{"compound": "InGaZnO4 with an amorphous structure", "system": "O atom (bonded to 2 In and 1 Ga; 2.97 Å from the defect) at an O vacancy (charge +2; the missing O was bonded to 1 In and 3 Zn; nearest metals Zn at 2.0 Å, Zn at 2.1 Å, In at 2.3 Å, Zn at 2.6 Å and In at 3.2 Å)", "method": "HSE06 on r2SCAN geometries", "remark": "such values missed their lab check; a learned potential made the glass; the sign means little, as η is near 1", "¹⁷O quadrupolar coupling constant C_Q [MHz]": 3.91}
{"compound": "rutile TiO2 supercell (8 formula units) with 2 Ga substituting for Ti and 2 Cl for O", "system": "stress-free Cm structure, most stable atomic arrangement found", "method": "r2SCAN+rVV10", "remark": "not checked against measurements", "average length of the bonds to titanium [Å]": 1.918, "shortest bond distance involving titanium [Å]": 1.756, "effective coordination number of Ti": 4.8, "Δr_max(Ti) from the ideal site [Å]": 0.54, "average length of the bonds to gallium [Å]": 1.971, "shortest bond distance involving gallium [Å]": 1.879}